Within r2SCAN+rVV10, a trigonal SrMg₂N₂(20-21) slab in #164 is found to have a surface energy per unit area of 1.20 J m⁻².

Within r²SCAN, cubic Fe₃Pd in #225 is found to have a mass per unit volume of 8.83 g/cm³, an atomisation energy per atom of 4.51 eV per atom and a total density of states (TDOS) at EF of 0.62 per eV per atom.

Within r2SCAN+rVV10, monoclinic NaSH in #11 is found to have a mass per unit volume of 1.87 g/cm³, an energy above the convex hull of competing phases of -96 meV per atom and an atomisation energy per atom of 3.00 eV per atom. In experiments on NaSH (R-3m), the density is 1.79 g/cm³ (given as specific gravity).

Within r²SCAN, an orthorhombic La₂CuGe₆(113) slab in #38 is found to have a surface energy per unit area of 0.77 J m⁻².

tetragonal NbZn₃ in #139 was studied in r²SCAN, where its mass per unit volume equals 7.90 g/cm³, its atomisation energy per atom equals 2.62 eV per atom and its total density of states (TDOS) at EF equals 0.52 per eV per atom.

The point defect V_N⁰ in orthorhombic Al₅O₃N₃ in #25 (μ_N at the N-rich limit) was studied in r²SCAN, where its formation energy E_f equals 5.93 eV.

rhombohedral LiCa₃SbO₆ in #167 was studied in r²SCAN, where its theoretical band gap volume deformation potential equals -6.52 eV, its bandgap shift per unit pressure equals 65.6 meV per GPa and its theoretical dE_g^dir/d ln V equals -6.87 eV.

cubic Pr₁₂Ni₆Ge in #204 was studied in r²SCAN, where its shear modulus equals 12 GPa and its Young's modulus E equals 34 GPa.